First-principles data

Q: What does PBE give for CdPb3Se4 [#221] (remark: doubtful)?
A: The density of states within about 0.4 eV of the Fermi energy is 0.117 states/eV per atom.